Computed values

Formula	Space group	Case	Functional	Remark	Result
Ag$_{2}$GeS$_{3}$	Cmc2$_{1}$, no. 36	Br-for-S substitution (BrS) (next to 1 Ge), 1 of 24 replaced	LDA	doubtful: a missing or small moment may come from starting with too little spin, or none	calculated E$_{LUMO}$ − E$_{HOMO}$ 0.000 eV
Li2UMo2O10	P-1	F substituting for O (site 4 of 5), 10% F	r²SCAN50	-	calculated E$_{LUMO}$ − E$_{HOMO}$ 4.644 eV; cell spin magnetic moment 1 μB; largest single-site spin moment (m$_{max}$) 0.442 μB
HfGeSiN$_{4}$	Cm, no. 8	neutral N vacancy defect (VN) (site 6 of 6), 28-atom supercell	AM05	-	calculated E$_{LUMO}$ − E$_{HOMO}$ 0.000 eV
Cs$_{2}$PtF$_{6}$	P$\bar{3}$m1, no. 164	-	mBJ	-	calculated E$_{LUMO}$ − E$_{HOMO}$ 3.929 eV
Ta$_{2}$O$_{5}$	Pmmn, no. 59	Pt-for-Ta substitution (PtTa), x_Pt = 25%	r²SCAN+rVV10	doubtful: the moment doesn't fit the electron count, so bands are partly filled on this k-mesh	calculated E$_{LUMO}$ − E$_{HOMO}$ 0.000 eV
CuBC4N4	P-43m	Br substituting for N, 1 in 16	PBEsol	-	calculated E$_{LUMO}$ − E$_{HOMO}$ 0.869 eV
M-YTaO4	C2/c	C substituting for O (3-fold site), 12.5% C	LDA	-	calculated E$_{LUMO}$ − E$_{HOMO}$ 0.233 eV
NaScAs$_{2}$O$_{7}$	C2, no. 5	neutral As vacancy defect (VAs), 33-atom supercell	PBEsol	-	calculated E$_{LUMO}$ − E$_{HOMO}$ 0.548 eV
Nb$_{12}$CS$_{15}$	Pm, no. 6	-	MS0	-	calculated E$_{LUMO}$ − E$_{HOMO}$ 0.000 eV
Ga$_{6}$AlAs$_{7}$	R3, no. 146	neutral As vacancy defect (VAs) (site 3 of 3), 42-atom supercell	HSE06	-	calculated E$_{LUMO}$ − E$_{HOMO}$ 0.000 eV
2H-MoSe$_{2}$	-	Rh-for-Mo substitution (RhMo), 1 of 8 replaced	rVV10	doubtful: the moment doesn't fit the electron count, so bands are partly filled on this k-mesh	calculated E$_{LUMO}$ − E$_{HOMO}$ 0.000 eV
hexagonal CrSi$_{2}$	-	Br-for-Si substitution (BrSi), 1 of 18 replaced	r2SCAN	doubtful: the moment doesn't fit the electron count, so bands are partly filled on this k-mesh	calculated E$_{LUMO}$ − E$_{HOMO}$ 0.000 eV
InAlAsSb	P3m1, no. 156	neutral In on the As site (InAs), 36-atom supercell	HSE06	doubtful: the moment doesn't fit the electron count, so bands are partly filled on this k-mesh	calculated E$_{LUMO}$ − E$_{HOMO}$ 0.000 eV; cell spin magnetic moment 1.5 μB; largest single-site spin moment (m$_{max}$) 0.156 μB
zinc-blende GaN	F-43m	Cr substituting for Ga, 1 in 27	PBEsol	-	calculated E$_{LUMO}$ − E$_{HOMO}$ 0.000 eV
Ga$_{5}$Al$_{2}$Sb$_{7}$	Cm, no. 8	Si-for-Ga substitution (SiGa) (site 2 of 5), 1 of 15 replaced	LDA	-	calculated E$_{LUMO}$ − E$_{HOMO}$ 0.000 eV
Pb$_{6}$S$_{2}$SeTe$_{3}$	C2, no. 5	neutral S vacancy defect (VS) (site 2 of 2), 36-atom supercell	PBEsol	-	calculated E$_{LUMO}$ − E$_{HOMO}$ 0.000 eV